Computed values

Calculations on BC8 germanium (8 GPa) with Tersoff (force field) yield an enthalpy relative to the diamond structure of 182.5 meV/atom.